DFT results

Compound	Theory	Remark	Result
Au adatom on free-standing 1H-MoS2 monolayer with a θ = 21.8° 5-7 tilt GB featuring Mo-Mo bonds	rev-vdW-DF2 on r2SCAN+rVV10 geometries	the same calculation in r2SCAN+rVV10 missed its lab check	adsorption energy at the most stable site, relative to the isolated atom (positive = bound) 2.26 eV; ΔETS for atom permeation, referenced to the gas-phase atom -0.13 eV; energy relative to an adatom on the pristine sheet at its deepest site -1.36 eV; relative energy of the pass-through transition state (zero: adatom on pristine sheet) 0.77 eV
CH3C(CH3)O(ads) on the mixed Si–Ti termination of C54-TiSi2(131) (unit cell edges a < b < c)	RPBE//rev-vdW-DF2	the same calculation in rev-vdW-DF2 missed its lab check	adsorption energy (negative values indicate binding) -0.98 eV; formation energy relative to CH4(g), H2O(g) and H2(g) 2.20 eV